First-principles data

C2Hf3Sn2Zr (P3m1) by MACE-MPA-0 (machine-learned potential) => softest optical mode frequency at q = 0 (negative if unstable) 57.94 cm^-1
As2Sr (P21/m) by PET-OMat-S (machine-learned potential) => softest optical mode frequency at q = 0 (negative if unstable) 60.08 cm^-1
BiCuSn (P63mc) by DFT-PBEsol => softest optical mode frequency at q = 0 (negative if unstable) 36.62 cm^-1
BiCa2Sb2 (Immm), ε_biax = +2.4% in the (100) plane, all other strains zero by DFT (r2SCAN) => softest optical mode frequency at q = 0 (negative if unstable) 59.28 cm^-1